Simulation summary

1. Cs4 Cu2 Pd1 S6 [C2/m, #12], element: Cu: harmonic phonons in HSE06 (as a correction to r²SCAN's) lowest HSE06 optical phonon frequency at Γ (negative if imaginary) 17 1/cm, HSE06 highest zone-center phonon frequency without the non-analytical correction 392 1/cm, HSE06-calculated lowest vibrational frequency among modes that double the unit cell (negative for an unstable mode) 9 1/cm, HSE06 most negative phonon frequency (0 if no imaginary modes) 0 1/cm, phonon ω_max (HSE06) 400 1/cm, ⟨ωph⟩ (HSE06) 160 1/cm